First-principles data

| Formula | Symmetry | System | Theory | Remark | Result |
|---|---|---|---|---|---|
| TaN | P-62m | Re on Ta's site, the lowest of the inequivalent sites | DFT (r2SCAN) | - | net Bader charge of rhenium 0.44 e; Re magnetic moment 0 Bohr magnetons; relaxation volume -1.3 Å3; d_min(Re-N) 2.00 Å |
| bare (101) surface of anatase TiO2 | - | C atom (bonded to H and 2 C, and to Ti of the surface) of intact adsorbed pyrrole, adsorbed at a surface density of 0.86 × 10¹⁴ per cm² | r²SCAN on r²SCAN+rVV10 geometries | - | ground-state partial charge on C from Bader analysis -0.01 e; Bader charge on core-ionised C, counting the hole's positive charge -1.26 e; gain in QTAIM electron population of the adsorbate due to the core hole (exaggerates the charge transfer) 0.14 |
| H-covered Si(100)-p(2×1) with all dimers doubly occupied (one H per dimer Si) | - | C atom (in C5H12CuNO; bonded to 3 H and C) of the adsorbed product of the step Si-H* + Cu(dmap)2 → Si-Cu(dmap)* + Hdmap (dmap = 1-dimethylamino-2-propoxo), adsorbed at a surface density of 0.85 × 10¹⁴ per cm² | PBEsol ΔSCF on r²SCAN+rVV10 geometries | its lab check passed, but had no case like this; the product may have lower forms | C 1s core ionization energy (relative to the vacuum level of the surface with no adsorbate, calibrated using one experimental peak) 289.23 eV |
| InGaZnO4 (amorphous, 6.9 surface OH per nm²) | - | N atom (in C4H13N2OZr; bonded to 2 C and Zr) of the adsorbed product of the step O-Zr(NMe2)3* + H2O → O-Zr(NMe2)2(OH)* + HNMe2 (earlier: Zr(NMe2)4 binds at O-H and loses NMe2 as HNMe2), adsorbed at a surface density of 0.86 × 10¹⁴ per cm² | r²SCAN+rVV10 | one small patch, and a learned potential made the glass; the surface is metastable, as it has a lower form; the product may have lower forms | N-C bond distance 1.45 Å; N-Zr bond distance 2.07 Å; height relative to the topmost heavy atom of the surface before adsorption 2.0 Å |
| gas-phase reaction Mo(NH2)3Cl + NH3 → Mo(NH2)4 + HCl | - | - | collision-limit rate theory on ωB97M-V//ωB97X-D3(BJ) | this method missed its lab check on rates; no saddle was found, and the real rate may be far lower; needs a change of spin, so may be far slower | upper bound on log10(k_∞/cm³ molecule⁻¹ s⁻¹) on the singlet surface at 100 °C -23.1; upper bound on log10(k_∞/cm³ molecule⁻¹ s⁻¹) on the singlet surface at 200 °C -20.5; upper bound on log10(k_∞/cm³ molecule⁻¹ s⁻¹) on the singlet surface at 300 °C -18.8; upper bound on log10(k_∞/cm³ molecule⁻¹ s⁻¹) on the singlet surface at 400 °C -17.6 |
| corundum (aluminium oxide) | - | V_O–Y_Al pair, spin magnetic moments of 1 and 0 μB in charge states +3 and +2, respectively | HISS | such values missed their lab check | relaxation energy in charge state +3, from the equilibrium geometry of charge state +2 1.59 eV; HR factor, q = +3, starting at the q = +2 geometry 25; accepting-mode phonon energy ħΩ for charge state +3, along the +3/+2 configuration coordinate 57 meV; relaxation energy in charge state +2, from the equilibrium geometry of charge state +3 1.75 eV; HR factor, q = +2, starting at the q = +3 geometry 25; accepting-mode phonon energy ħΩ for charge state +2, along the +3/+2 configuration coordinate 63 meV |
| CHCCHCO* → CHCCH* + CO* on Rh(100) | - | - | RPBE//rev-vdW-DF2 | not checked against measurements | Δ_rE for separately adsorbed species -0.71 eV |
| Nb at the Σ5 (310)[001] symmetric tilt grain boundary in fcc Cu | - | one solute atom per 0.81 nm² | DFT-PBEsol | only its sign in r2SCAN was checked against measurements | Δ(2γ_int) per solute atom in the Rice-Wang model, solute at its most stable site on either fracture surface (negative = embrittling) 0.83 eV |
| OH-terminated α-cristobalite SiO2(101) bearing 4.9 single Si–OH groups per square nanometer | - | C atom (in C6H13O3V; bonded to 3 H and C; C-C 1.49 Å; one of 2 alike) of the adsorbed product of the step O-VO(OiPr)2* + H → O-VO(OiPr)(OCMe2)* + H2 (earlier: VO(OiPr)3 binds at O-H and loses OiPr as iPrOH), adsorbed at a surface density of 0.61 × 10¹⁴ per cm² | HSE06 ΔSCF on r²SCAN+rVV10 geometries | its lab check passed, but had no case like this; the product may have lower forms; less sure, as electrons probably drifted into a level that the hole pulls down | C 1s core ionization energy (relative to the vacuum level of the surface with no adsorbate, calibrated using one experimental peak) 291.07 eV |
| β-Si3N4(10-10) with 4.5 NH2/nm² and 4.5 NH/nm² | - | band of the wag of NH2 bonded to Si (mixed with the bend of NH bonded to Hf and Si; motion of the slab's own bonds; the lower in wavenumber of 2 such; one mode per cell) at the reacting site after the step N-H* + HfCl4 → N-HfCl3* + HCl, computational cell 1.3 nm² in area | rev-vdW-DF2 | such values missed their lab check in r2SCAN+rVV10; the product may have lower forms | harmonic wavenumber 724 cm-1 |
| the aqueous cleavage of the Ge-O bond of GeH3-OH by HF with H3O⁺ | - | 3 further explicit waters, etchant at 1 mol/L, its parts already together, associative path | ωB97M-V/SMD//B3LYP-D4 | this method missed its lab check | Gibbs free energy barrier at 25 °C (largest rise from the reactants or any preceding minimum) 11.1 kJ mol⁻¹; lg(k/s⁻¹) per bond from Eyring theory at 25 °C and c(preassociated etchant) = 1 mol/L 10.8 |
| zirconium oxide | P21/c | baddeleyite-type, a < b < c setting, β = 99°, relaxed (pure) shear on the (110)[00-1] slip system | DFT (r2SCAN) | - | Cauchy shear stress at 11.4% shear strain 7.17 GPa; Cauchy shear stress at 11.8% shear strain 7.00 GPa; Cauchy shear stress at 12.2% shear strain 6.26 GPa |
| 3C-SiC | F-43m | Ir on C's site, charge +1 | HSE06 (partly with r²SCAN force constants) + T-matrix | not checked against measurements; the defect's scattering is probably a little low; a charged defect's resonance can depend on the cell's size; from a small supercell, whose images affect the defect strongly | lowest-lying phonon scattering resonance frequency, phase-shift derived, sharp or broad 2.7 THz |
| bare Ag(111) | - | ordered monolayer of the alcohol C4H10O (R-OH → RO* + ½ H2, R = butyl), 3.97 molecules per nm², 2 per cell | optB88-vdW on rev-vdW-DF2 geometries | not checked against measurements; noisy by about 0.05 eV | bare-substrate work function 4.78 eV |
| the gas-phase oxidative addition Rh(CH2CHCH2)(CO)2 + HF → RhH(CH2CHCH2)F(CO)2 | - | - | transition-state theory with Eckart tunneling on ωB97M-V//ωB97X-D3(BJ) | this method missed its lab check on rates; may be far slower at low pressure | log10 rate constant (cm3 molecule-1 s-1, 100 °C, high-P limit) -34.5; log10 rate constant (cm3 molecule-1 s-1, 200 °C, high-P limit) -29.9; log10 rate constant (cm3 molecule-1 s-1, 300 °C, high-P limit) -26.9; log10 rate constant (cm3 molecule-1 s-1, 400 °C, high-P limit) -24.8 |
| the first intermediate in the aqueous cleavage of the Si-O bond of SiF3-OSi(OH)3 (a cluster model of SiO2) by HF | - | 4 further explicit waters, etchant at 1 mol/L, associative path; at this point: adduct | B3LYP-D4/C-PCM | - | r(Si–O_leaving) 1.646 Å |